[r2SCAN+rVV10] Sr2LaGaO (space group P4/mmm): wavelength of the reflectance dip = 400 nm, reflectivity at the dip = 36 %
[r²SCAN] Sc3TaIr4 (space group #139): wavelength of the reflectance dip = 490 nm, reflectivity at the dip = 38 %
[r²SCAN] Sc2MgPd4Sn (space group #166): wavelength of the reflectance dip = 540 nm, reflectivity at the dip = 33 %
[r²SCAN] ScMgPd4Ga2 (space group #123): wavelength of the reflectance dip = 440 nm, reflectivity at the dip = 38 %